Calculated properties

Compound & Symmetry & Case & Method & Remark & Result \\
\hline
orthorhombic Ga2 Ge1 In2 Se6 Sn1 & Amm2 & +2.25% isotropic strain within the (001) plane & HSE12s & - & density of electronic states g(E) within roughly 0.4 eV on either side of the Fermi level 0.349 states/eV per atom \\
monoclinic Cd1 Se4 W1 & P2/c & - & v2-sregTM & - & density of electronic states g(E) within roughly 0.4 eV on either side of the Fermi level 0.283 states/eV per atom \\
tetragonal Ag1 Ge1 Rh2 & P4/mmm & P4/mmm ordered phase, 33% dissimilar pairs & DFT-r2SCAN & - & density of electronic states g(E) within roughly 0.4 eV on either side of the Fermi level 0.449 states/eV per atom; energy relative to the ordered Fm$\bar{3}$m structure -86.07 meV/atom \\
orthorhombic Co4 Ge4 Zr3 & Immm & - & DFT (LDA) & - & density of electronic states g(E) within roughly 0.4 eV on either side of the Fermi level 0.757 states/eV per atom \\
tetragonal Co2 Pt1 W1 & I$\bar{4}$m2 & spin-polarized, FM & DFT-PBEsol & - & density of electronic states g(E) within roughly 0.4 eV on either side of the Fermi level 0.987 states/eV per atom; spin polarisation near the Fermi level -32.56 %; maximum spin magnetic moment on a single atom 0.926 μ_B \\
tetragonal Co2 Ir12 Ru1 & I4/m & - & DFT-r2SCAN & - & density of electronic states g(E) within roughly 0.4 eV on either side of the Fermi level 0.918 states/eV per atom; spin polarisation near the Fermi level -4.80 %; maximum spin magnetic moment on a single atom 1.954 μ_B \\
monoclinic Cr1 Nb1 Ta1 Ti1 W4 & Cm & - & OFR2 & - & density of electronic states g(E) within roughly 0.4 eV on either side of the Fermi level 0.886 states/eV per atom \\
triclinic C2 In12 N1 P3 & P1 & +1.2% isotropic strain within the (001) plane & DFT-r2SCAN & - & density of electronic states g(E) within roughly 0.4 eV on either side of the Fermi level 0.246 states/eV per atom; strain energy 1.540 meV/atom; mean in-plane stress (negative in compression) 1.026 GPa \\
monoclinic Ni1 Pt1 Ru1 Si3 & Pm & - & DFT-HSE06 & - & density of electronic states g(E) within roughly 0.4 eV on either side of the Fermi level 0.160 states/eV per atom \\
tetragonal Fe3 Pd4 Si1 & I4/mmm & - & OFR2 & not the ground state; doubtful & density of electronic states g(E) within roughly 0.4 eV on either side of the Fermi level 0.947 states/eV per atom \\
NbWRu2Ni4Si10 & C2 & - & DFT-PBEsol & - & density of electronic states g(E) within roughly 0.4 eV on either side of the Fermi level 0.291 states/eV per atom \\
cubic Mn7 O12 Sr1 & Im$\bar{3}$ & - & DFT-r2SCAN & - & density of electronic states g(E) within roughly 0.4 eV on either side of the Fermi level 0.150 states/eV per atom; spin polarisation near the Fermi level 99.97 %; maximum spin magnetic moment on a single atom 3.850 μ_B \\